formula & space group & functional & O p contribution to the DOS at the Fermi level [%] \\
\hline
Cs4Ag5O10 & P2/m & r2SCAN & 79 \\
Ag$_3$Pd$_3$O$_8$ (silver palladium oxide) & #166 & r2SCAN & 76 \\
K$_3$Ag$_4$O$_8$ (potassium silver oxide) & #65 & r2SCAN & 81 \\